Relaxed structures from a DFT study of these cases:
- an O vacancy with added NH near the interface of amorphous HfO2 on amorphous Al2O3
- an O vacancy near the interface of amorphous HfO2 on amorphous Al2O3

They can include metastable forms and reference structures, such as a clean host or a free molecule. Learned potentials proposed many of the starting structures, and made any amorphous part.

A periodic cell (Al52HHf40NO157, charge +3, net moment 1 μB), relaxed in r2SCAN:
251
Lattice="11 0 0 0 11 0 0 0 23.3476" pbc="T T T"
O 6.617 2.735 0.015
Al 3.34 7.116 0.054
O 0.762 4.491 0.16
Hf 0.08 6.531 0.215
Hf 1.195 9.464 0.355
Hf 4.687 2.271 0.451
O 9.672 3.088 0.532
O 2.427 0.142 0.558
O 3.776 5.405 0.574
O 7.131 7.251 0.638
Hf 8.178 1.844 0.833
Hf 4.532 9.969 0.968
O 10.096 8.211 1.142
Hf 8.116 8.915 1.094
O 1.734 7.578 1.251
O 4.446 7.734 1.401
O 8.578 10.97 1.485
O 7.521 4.977 1.585
O 0.958 1.901 1.675
Hf 5.453 5.762 1.8
O 6.323 9.77 1.787
O 4.462 1.095 2.031
O 5.073 3.723 2.035
Hf 0.079 3.745 2.123
O 10.275 5.705 2.07
O 0.883 9.812 2.377
Hf 2.277 0.623 2.72
O 7.104 1.756 2.702
O 3.454 9.866 2.66
O 1.694 4.349 2.981
Hf 3.047 7.909 3.091
Hf 10.819 8.089 3.083
O 8.452 8.996 3.162
Hf 7.372 10.825 3.323
Hf 8.45 5.267 3.352
O 9.519 3.48 3.514
O 4.087 6.158 3.514
O 6.635 6.485 3.463
Hf 5.24 2.485 3.636
O 1.375 6.976 3.721
O 3.393 1.734 4.083
O 9.472 6.942 4.195
O 7.001 3.985 4.306
O 1.151 0.815 4.394
O 8.899 0.489 4.494
Hf 2.474 5.172 4.561
O 4.384 4.073 4.706
Hf 7.494 7.951 4.714
O 6.351 9.739 4.746
O 10.864 9.013 4.906
Hf 8.328 2.469 4.957
O 3.24 8.441 4.992
O 6.376 1.562 5.189
Hf 5.725 5.595 5.439
Hf 10.692 10.96 5.401
O 1.776 3.503 5.499
O 7.768 6.018 5.651
O 5.769 7.569 5.866
Hf 2.483 1.557 5.97
Hf 4.629 9.274 6.045
O 4.083 0.234 6.108
O 10.219 1.998 6.105
O 1.324 6.078 6.107
Hf 10.484 7.199 6.127
O 10.057 5.108 6.168
O 8.61 8.621 6.202
O 3.829 5.671 6.604
O 4.202 2.825 6.654
O 8.114 3.172 6.816
O 1.329 10.97 6.77
Hf 0.651 4.138 7.011
Hf 5.584 1.262 7.173
O 6.271 5.038 7.36
Hf 8.37 5.09 7.432
O 0.861 8.215 7.386
O 9.841 10.62 7.373
O 7.642 0.821 7.542
Hf 7.868 9.828 7.563
Hf 2.503 6.987 7.708
O 5.827 10.131 7.691
O 1.59 2.388 7.795
Hf 9.394 1.755 7.939
O 9.505 6.945 7.871
O 3.682 8.696 7.878
Hf 4.582 4.276 8.12
O 10.098 3.726 8.38
O 1.63 5.221 8.406
Hf 0.601 9.978 8.361
O 3.911 0.895 8.687
O 5.798 2.673 8.689
O 4.109 5.995 9.28
O 10.824 0.851 9.382
O 8.339 9.261 9.357
Hf 4.289 10.001 9.429
O 8.386 5.479 9.513
Hf 2.176 1.719 9.625
O 3.342 3.48 9.601
O 8.447 2.447 9.742
O 2.087 10.419 9.709
O 2.028 7.239 9.882
Hf 9.389 7.368 9.871
O 5.806 8.54 10.041
O 10.921 8.764 9.953
Hf 2.306 5.2 10.321
O 5.851 0.104 10.407
H 8.158 1.779 10.389
Hf 9.743 4.08 10.365
O 0.962 3.687 10.534
Hf 5.342 2.187 10.636
Hf 4.647 7.135 10.88
O 10.519 6.004 10.963
O 5.326 4.137 11.069
O 3.596 8.899 11.141
Hf 7.202 9.714 11.052
O 3.604 1.497 11.235
Hf 1.52 8.756 11.321
Hf 10.344 0.588 11.366
O 8.386 7.93 11.512
O 8.311 0.406 11.595
O 1.24 1.372 11.644
N 8.13 4.467 11.724
O 10.079 2.636 11.817
O 3.242 6.035 11.994
O 6.165 6.558 12.112
Al 0.809 3.095 12.221
Al 6.355 4.78 12.243
O 0.03 9.956 12.247
O 6.475 2.182 12.511
Al 10.757 6.194 12.734
Al 2.751 1.194 12.768
O 1.118 7.373 12.812
Al 7.513 7.402 12.999
O 6.879 9.185 12.998
O 0.576 4.677 13.077
Al 8.167 1.465 13.164
O 2.154 10.504 13.307
O 2.186 2.867 13.375
O 9.057 6.181 13.461
O 4.3 0.675 13.62
O 9.907 0.799 13.592
Al 2.802 6.633 13.655
O 6.65 4.607 13.969
O 3.582 8.232 13.991
Al 0.399 10.67 13.972
Al 5.665 1.657 14.053
O 8.735 2.905 14.141
Al 8.401 4.623 14.229
Al 3.635 10.065 14.292
O 7.083 0.61 14.398
O 4.426 5.898 14.464
Al 6.859 9.867 14.645
Al 1.514 4.074 14.689
O 6.831 7.316 14.746
Al 10.237 2.133 14.938
O 0.846 1.199 14.997
Al 4.954 7.586 15.023
O 1.969 5.828 15.054
Al 5.38 4.638 15.201
O 5.231 9.544 15.282
O 10.799 9.656 15.264
O 5.245 2.823 15.369
O 10.825 3.836 15.392
O 8.196 9.271 15.642
O 3.127 10.856 15.803
O 8.448 5.212 15.907
O 2.42 3.213 16.001
Al 8.185 7.441 15.985
Al 2.219 1.363 16.085
O 9.956 7.12 16.208
O 9.556 1.247 16.29
Al 9.324 10.446 16.409
Al 10.257 5.214 16.506
Al 0.063 8.472 16.547
O 4.343 7.371 16.673
Al 2.287 6.274 16.81
O 5.859 4.925 16.922
Al 4.367 10.345 17.045
Al 5.516 2.41 17.158
O 1.646 7.943 17.159
O 5.357 0.741 17.384
O 7.251 2.885 17.374
Al 7.63 4.686 17.411
O 0.741 5.547 17.379
O 7.354 7.207 17.541
Al 8.494 1.675 17.605
O 10.348 9.708 17.673
O 8.039 10.989 17.68
O 2.53 1.571 17.783
Al 2.566 3.409 17.798
O 3.21 5.201 17.898
Al 5.603 7.645 17.857
O 9.618 4.415 18.007
O 5.527 9.359 18.06
O 2.977 10.09 18.225
O 4.427 3.188 18.431
Al 4.907 4.998 18.491
Al 2.144 8.67 18.707
Al 6.865 10.279 18.742
O 1.203 3.56 18.967
Al 0.188 5.049 19.06
O 7.629 5.154 19.134
O 9.118 2.088 19.168
O 5.324 6.598 19.218
Al 2.699 0.517 19.282
Al 8.011 7.006 19.33
Al 10.708 10.394 19.269
O 9.73 6.934 19.544
O 0.868 0.656 19.558
Al 8.841 3.87 19.642
O 7.622 8.875 19.564
O 0.71 9.012 19.696
O 1.129 6.267 19.998
O 3.077 7.923 19.976
O 6.711 0.45 20.143
Al 1.019 2.319 20.214
O 2.77 1.994 20.327
O 5.379 4.441 20.307
Al 3.997 3.214 20.412
O 9.464 10.81 20.421
Al 0.029 7.585 20.469
Al 8.277 1.302 20.571
O 10.306 4.245 20.575
O 3.788 10.64 20.581
Al 2.703 6.312 20.808
O 7.881 3.08 20.948
Al 5.731 6.097 21.021
O 3 4.534 21.148
O 7.281 6.98 21.077
Al 3.99 8.889 21.181
Al 5.289 0.319 21.285
Al 7.249 8.728 21.271
O 5.082 2.256 21.466
O 5.665 9.378 21.626
Al 6.395 3.502 21.692
O 4.333 6.963 21.761
O 0.476 2.4 21.921
O 0.133 8.102 22.187
Al 9.56 10.645 22.162
O 8.484 1.02 22.351
Al 10.384 3.853 22.357
O 6.363 5.107 22.486
O 1.965 6.336 22.473
O 8.43 9.307 22.458
O 9.466 5.54 22.738
O 3.143 8.933 22.848
Al 2.521 4.537 22.922
O 0.1 10.952 22.92
O 5.167 0.403 23.062
Al 1.335 1.52 23.28
O 2.82 2.774 23.257
Al 7.801 5.752 23.308

A periodic cell (Al52HHf40NO157, charge +3, net moment 1 μB), relaxed in r2SCAN:
251
Lattice="11 0 0 0 11 0 0 0 23.3476" pbc="T T T"
O 6.606 2.729 -0.002
Al 3.326 7.116 0.048
O 0.746 4.481 0.146
Hf 0.069 6.523 0.215
Hf 1.191 9.457 0.345
Hf 4.679 2.265 0.443
O 9.656 3.071 0.514
O 2.421 0.134 0.561
O 3.774 5.403 0.561
O 7.119 7.229 0.644
Hf 8.164 1.821 0.806
Hf 4.524 9.97 0.975
O 10.091 8.212 1.132
Hf 8.1 8.903 1.072
O 1.74 7.573 1.226
O 4.428 7.751 1.396
O 8.59 10.958 1.475
O 7.501 4.957 1.594
O 0.948 1.889 1.675
Hf 5.434 5.771 1.806
O 6.329 9.775 1.768
O 4.445 1.096 2.022
O 5.07 3.722 2.034
Hf 0.039 3.726 2.105
O 10.231 5.67 2.052
O 0.898 9.808 2.374
Hf 2.3 0.642 2.726
O 7.085 1.732 2.667
O 3.465 9.879 2.691
O 1.67 4.347 2.934
Hf 3.01 7.93 3.091
Hf 10.772 8.149 3.089
O 8.463 8.985 3.147
Hf 7.402 10.824 3.318
Hf 8.442 5.255 3.356
O 9.515 3.465 3.523
O 4.034 6.167 3.454
O 6.617 6.46 3.481
Hf 5.281 2.494 3.637
O 1.323 7.009 3.7
O 3.435 1.757 4.096
O 9.46 6.947 4.192
O 7.013 3.958 4.334
O 1.204 0.807 4.418
O 8.928 0.491 4.497
Hf 2.467 5.155 4.489
O 4.4 4.119 4.667
Hf 7.49 7.939 4.711
O 6.327 9.716 4.678
O 10.842 9.052 4.914
Hf 8.362 2.462 5.007
O 3.246 8.394 5.025
O 6.419 1.542 5.198
Hf 10.721 0.005 5.438
O 1.811 3.507 5.479
Hf 5.749 5.573 5.519
O 7.781 6.008 5.66
O 5.771 7.557 5.872
Hf 2.538 1.587 5.992
Hf 4.66 9.293 6.01
O 4.128 0.255 6.124
O 10.263 2.008 6.118
O 10.096 5.125 6.134
O 1.376 6.072 6.052
Hf 10.519 7.218 6.106
O 8.585 8.649 6.196
O 4.29 2.855 6.718
O 3.878 5.632 6.665
O 1.395 10.988 6.799
O 8.133 3.165 6.863
Hf 0.681 4.162 6.996
Hf 5.638 1.264 7.198
O 0.906 8.22 7.325
O 6.321 5.069 7.443
Hf 8.431 5.1 7.432
O 9.903 10.609 7.415
O 7.697 0.818 7.58
Hf 2.568 6.99 7.597
Hf 7.927 9.825 7.615
O 5.879 10.118 7.672
O 1.649 2.441 7.785
O 9.536 6.981 7.85
O 3.704 8.71 7.846
Hf 9.448 1.757 8.013
Hf 4.652 4.253 8.232
O 10.118 3.776 8.343
O 1.499 5.383 8.416
Hf 0.695 9.968 8.364
O 3.963 0.895 8.723
O 5.869 2.641 8.764
O 3.982 6.085 9.288
O 0.046 0.828 9.352
O 8.437 9.262 9.412
Hf 4.323 9.967 9.418
O 8.44 5.475 9.495
Hf 2.164 1.705 9.629
O 3.267 3.568 9.6
O 2.167 10.401 9.742
O 8.939 2.166 9.936
Hf 9.418 7.329 9.872
O 1.974 7.426 9.868
O 0.051 8.62 9.945
O 5.85 8.5 10.016
Hf 2.202 5.226 10.292
O 5.857 0.037 10.437
Hf 9.736 4.059 10.354
O 0.936 3.659 10.491
Hf 5.386 2.075 10.694
Hf 4.691 7.13 10.899
O 5.389 4.105 10.982
O 10.591 5.978 10.951
O 3.634 8.859 11.146
Hf 7.259 9.683 11.091
O 3.59 1.535 11.246
Hf 10.17 0.91 11.282
Hf 1.508 8.961 11.45
O 8.434 7.887 11.536
H 7.821 3.203 11.612
O 1.212 1.421 11.655
N 8.037 4.199 11.681
O 8.246 0.325 11.761
O 3.19 6.081 11.928
O 10.167 2.829 12.055
O 6.197 6.525 12.107
O 10.925 10.129 12.075
Al 0.903 3.171 12.232
Al 6.345 4.763 12.229
O 6.366 2.073 12.587
Al 10.768 6.217 12.724
Al 2.695 1.197 12.76
O 1.07 7.466 12.823
O 0.773 4.798 13.033
Al 7.535 7.355 13.009
O 6.857 9.118 13.008
O 2.091 10.402 13.191
Al 8.056 1.336 13.303
O 2.254 2.898 13.381
O 9.065 6.115 13.445
O 4.193 0.62 13.639
O 9.811 0.8 13.623
Al 2.728 6.616 13.612
Al 0.285 10.688 13.858
O 6.629 4.592 13.956
O 3.537 8.191 13.969
Al 5.558 1.578 14.117
O 8.605 2.836 14.218
Al 8.384 4.574 14.232
Al 3.556 10.003 14.276
O 4.397 5.856 14.413
O 6.965 0.521 14.499
Al 1.529 4.101 14.681
Al 6.803 9.762 14.672
O 6.804 7.296 14.752
O 0.847 1.202 14.869
Al 10.204 2.137 14.886
Al 4.902 7.532 15.003
O 1.967 5.847 15.071
Al 5.353 4.608 15.18
O 10.774 9.655 15.192
O 10.78 3.873 15.276
O 5.158 9.483 15.282
O 5.183 2.8 15.379
O 8.181 9.231 15.647
O 3.035 10.792 15.782
O 8.421 5.222 15.896
O 2.351 3.193 16.001
Al 8.172 7.398 15.985
Al 2.163 1.334 16.051
O 9.953 7.112 16.183
O 9.601 1.247 16.291
Al 9.307 10.442 16.374
Al 10.244 5.216 16.478
Al 0.058 8.478 16.49
O 4.295 7.31 16.66
Al 2.29 6.273 16.816
O 5.834 4.901 16.905
Al 4.317 10.308 17.017
O 1.621 7.935 17.146
Al 5.494 2.381 17.158
O 5.311 0.707 17.338
O 7.231 2.861 17.355
Al 7.606 4.667 17.394
O 0.729 5.522 17.359
O 7.325 7.178 17.532
Al 8.5 1.673 17.578
O 10.353 9.714 17.624
O 8.019 10.991 17.637
O 2.498 1.539 17.751
Al 2.537 3.379 17.79
Al 5.57 7.613 17.836
O 3.186 5.167 17.9
O 9.6 4.391 17.973
O 5.502 9.33 18.023
O 2.952 10.066 18.218
O 4.408 3.156 18.423
Al 4.885 4.969 18.48
Al 2.107 8.654 18.701
Al 6.841 10.267 18.697
O 1.173 3.534 18.954
Al 0.171 5.031 19.04
O 7.613 5.132 19.116
O 9.11 2.071 19.15
O 5.29 6.575 19.201
Al 10.686 10.38 19.239
Al 2.68 0.5 19.265
Al 7.992 6.991 19.309
O 0.851 0.634 19.549
O 9.71 6.908 19.525
O 7.616 8.875 19.525
Al 8.825 3.851 19.623
O 0.67 8.992 19.68
O 1.112 6.249 19.982
O 3.049 7.914 19.969
O 6.688 0.438 20.107
Al 0.997 2.298 20.205
O 2.751 1.981 20.304
O 5.36 4.426 20.295
Al 3.977 3.199 20.406
O 9.446 10.793 20.398
Al 8.257 1.281 20.544
Al 0.003 7.561 20.457
O 10.285 4.232 20.559
O 3.77 10.631 20.565
Al 2.685 6.3 20.798
O 7.861 3.056 20.923
Al 5.715 6.087 21.006
O 7.254 6.984 21.039
O 2.983 4.521 21.141
Al 7.237 8.73 21.232
Al 3.975 8.88 21.168
Al 5.274 0.306 21.269
O 5.065 2.243 21.456
O 5.654 9.376 21.595
Al 6.382 3.492 21.671
O 4.32 6.957 21.749
O 0.464 2.388 21.914
Al 9.553 10.627 22.138
O 0.113 8.081 22.175
O 8.464 0.996 22.328
Al 10.374 3.847 22.341
O 8.415 9.291 22.437
O 6.37 5.098 22.459
O 1.952 6.325 22.463
O 9.453 5.53 22.73
O 3.135 8.935 22.835
Al 2.51 4.532 22.916
O 0.09 10.939 22.903
O 5.155 0.393 23.051
Al 1.327 1.512 23.278
O 2.809 2.768 23.253
Al 7.792 5.723 23.321

A periodic cell (Al52HHf40NO157, charge +3, net moment 1 μB), relaxed in r2SCAN:
251
Lattice="11 0 0 0 11 0 0 0 23.3476" pbc="T T T"
Al 3.324 7.139 0.031
O 0.766 4.494 0.145
Hf 0.08 6.536 0.209
Hf 1.2 9.457 0.335
Hf 4.692 2.273 0.442
O 9.684 3.096 0.517
O 2.432 0.127 0.574
O 3.771 5.424 0.55
O 7.141 7.27 0.635
Hf 8.179 1.868 0.813
Hf 4.528 9.972 0.985
O 10.094 8.22 1.14
Hf 8.107 8.942 1.076
O 1.761 7.575 1.202
O 4.432 7.788 1.359
O 8.587 0.006 1.495
O 7.497 4.971 1.517
O 0.97 1.887 1.674
Hf 5.394 5.771 1.805
O 6.338 9.803 1.786
O 4.431 1.12 2.03
O 5.09 3.727 1.979
O 10.261 5.673 2.035
Hf 0.111 3.723 2.103
O 0.914 9.788 2.383
Hf 2.304 0.634 2.743
O 7.099 1.807 2.692
O 3.486 9.892 2.719
O 1.724 4.356 2.953
Hf 2.976 7.95 3.086
Hf 10.752 8.185 3.111
O 8.491 9.032 3.149
Hf 8.501 5.251 3.199
Hf 7.408 10.895 3.315
O 4.029 6.248 3.403
O 9.559 3.462 3.476
O 6.669 6.437 3.511
Hf 5.213 2.528 3.652
O 1.287 7.047 3.691
O 3.412 1.754 4.115
O 9.388 6.918 4.205
O 1.191 0.792 4.425
O 8.925 0.533 4.522
O 7.208 4.121 4.463
Hf 2.56 5.131 4.52
O 4.495 4.149 4.577
Hf 7.481 8.004 4.671
O 6.322 9.75 4.671
O 10.816 9.062 4.936
Hf 8.398 2.52 5.038
O 3.249 8.348 5.056
O 6.412 1.644 5.216
Hf 5.734 5.524 5.435
Hf 10.714 0.018 5.459
O 1.83 3.496 5.494
O 7.746 6.262 5.916
O 5.794 7.537 5.86
Hf 2.548 1.59 6.037
O 1.306 6.036 6.021
Hf 4.654 9.291 6.022
O 4.132 0.23 6.107
O 10.285 2.054 6.145
O 9.972 5.125 6.143
Hf 10.463 7.218 6.13
O 8.584 8.703 6.175
O 3.847 5.629 6.567
O 4.21 2.748 6.836
O 1.395 10.983 6.822
O 8.142 3.138 6.932
Hf 0.628 4.134 6.963
Hf 5.612 1.262 7.223
O 0.879 8.201 7.321
O 6.291 4.989 7.366
O 9.901 10.624 7.434
Hf 8.393 5.063 7.545
Hf 2.547 6.971 7.548
O 7.687 0.81 7.619
Hf 7.922 9.826 7.636
O 5.872 10.096 7.677
O 1.592 2.444 7.809
O 3.693 8.687 7.84
O 9.519 6.978 7.895
Hf 9.44 1.752 8.044
Hf 4.61 4.181 8.183
O 10.103 3.8 8.381
O 1.513 5.343 8.375
Hf 0.687 9.953 8.379
O 3.939 0.842 8.734
O 5.874 2.638 8.805
O 3.984 6.053 9.25
O 0.048 0.803 9.378
O 8.439 9.265 9.434
Hf 4.321 9.935 9.428
Hf 2.163 1.679 9.635
O 3.268 3.538 9.603
O 8.409 5.465 9.554
O 1.969 7.401 9.843
O 2.158 10.367 9.762
Hf 9.419 7.34 9.906
O 8.952 2.16 9.963
O 5.86 8.475 10.017
O 0.047 8.612 9.959
Hf 2.213 5.211 10.263
Hf 9.749 4.052 10.399
O 5.843 0.021 10.454
O 0.937 3.663 10.507
Hf 5.386 2.078 10.726
Hf 4.706 7.084 10.874
O 10.586 5.977 10.969
O 5.349 4.09 11.062
O 3.637 8.809 11.137
Hf 7.249 9.682 11.107
Hf 10.177 0.895 11.304
O 3.59 1.52 11.253
Hf 1.515 8.946 11.45
H 7.813 3.195 11.617
O 8.437 7.894 11.564
O 1.219 1.416 11.665
N 8.038 4.188 11.713
O 8.249 0.315 11.776
O 3.187 6.069 11.912
O 10.181 2.819 12.079
O 6.205 6.516 12.115
O 10.937 10.117 12.09
Al 0.919 3.166 12.244
Al 6.346 4.757 12.265
O 6.382 2.058 12.609
Al 10.776 6.212 12.742
Al 2.704 1.19 12.769
O 1.08 7.456 12.83
Al 7.532 7.354 13.024
O 6.845 9.115 13.023
O 0.775 4.79 13.05
O 2.103 10.394 13.194
Al 8.06 1.326 13.319
O 2.267 2.892 13.391
O 9.074 6.111 13.46
O 4.205 0.613 13.646
O 9.817 0.788 13.635
Al 2.738 6.607 13.604
Al 0.296 10.679 13.866
O 6.644 4.588 13.985
O 3.545 8.183 13.973
Al 5.566 1.569 14.136
O 8.614 2.828 14.232
Al 8.399 4.568 14.246
Al 3.564 9.995 14.282
O 4.407 5.847 14.409
O 6.973 0.515 14.522
Al 1.536 4.1 14.688
Al 6.806 9.756 14.687
O 6.808 7.291 14.763
O 0.856 1.197 14.873
Al 10.213 2.13 14.893
Al 4.907 7.524 15.005
O 1.981 5.844 15.072
Al 5.357 4.603 15.193
O 10.782 9.651 15.199
O 10.786 3.867 15.287
O 5.161 9.477 15.295
O 5.19 2.796 15.391
O 8.189 9.224 15.655
O 3.044 10.793 15.784
O 8.431 5.223 15.908
O 2.36 3.193 16.005
Al 8.183 7.39 15.991
Al 2.172 1.333 16.054
O 9.964 7.109 16.188
O 9.611 1.242 16.299
Al 9.313 10.438 16.38
Al 10.254 5.215 16.484
Al 0.066 8.475 16.494
O 4.305 7.3 16.663
Al 2.303 6.274 16.816
O 5.843 4.9 16.914
Al 4.326 10.308 17.019
O 1.631 7.935 17.143
Al 5.504 2.379 17.167
O 5.321 0.705 17.344
O 7.242 2.862 17.37
Al 7.615 4.67 17.405
O 0.742 5.521 17.359
O 7.336 7.178 17.538
Al 8.511 1.67 17.587
O 10.359 9.709 17.629
O 8.028 10.988 17.649
O 2.502 1.539 17.753
Al 2.545 3.378 17.793
Al 5.582 7.614 17.835
O 3.194 5.169 17.908
O 9.613 4.396 17.982
O 5.511 9.33 18.027
O 2.96 10.069 18.216
O 4.409 3.153 18.421
Al 4.891 4.97 18.483
Al 2.115 8.657 18.695
Al 6.848 10.266 18.708
O 1.182 3.534 18.956
Al 0.185 5.031 19.04
O 7.627 5.14 19.127
O 9.129 2.073 19.156
O 5.311 6.579 19.204
Al 10.694 10.381 19.239
Al 2.688 0.501 19.266
Al 7.998 6.995 19.32
O 9.714 6.923 19.534
O 7.611 8.866 19.539
O 0.858 0.635 19.552
Al 8.839 3.854 19.626
O 0.684 8.997 19.68
O 1.118 6.258 19.974
O 3.064 7.916 19.953
O 6.702 0.438 20.118
Al 1.003 2.298 20.207
O 2.756 1.981 20.306
O 5.364 4.426 20.279
Al 3.982 3.198 20.399
O 9.453 10.792 20.397
Al 0.014 7.57 20.458
Al 8.269 1.289 20.551
O 10.297 4.237 20.562
O 3.784 10.637 20.557
Al 2.694 6.306 20.784
O 7.864 3.062 20.913
Al 5.715 6.091 20.996
O 2.993 4.526 21.13
O 7.272 6.981 21.075
Al 7.245 8.735 21.25
Al 3.982 8.887 21.157
Al 5.283 0.309 21.275
O 5.071 2.243 21.447
O 5.66 9.377 21.598
Al 6.384 3.492 21.66
O 4.323 6.965 21.738
O 0.479 2.395 21.918
Al 9.571 10.647 22.137
O 0.12 8.1 22.175
O 8.501 1.024 22.335
Al 10.389 3.858 22.344
O 6.351 5.101 22.441
O 1.955 6.333 22.443
O 8.424 9.32 22.444
O 9.463 5.552 22.72
O 3.124 8.95 22.808
Al 2.52 4.541 22.901
O 0.108 10.95 22.905
O 5.163 0.392 23.058
O 2.822 2.776 23.247
Al 7.777 5.781 23.245
Al 1.348 1.512 23.274
O 6.62 2.724 23.322
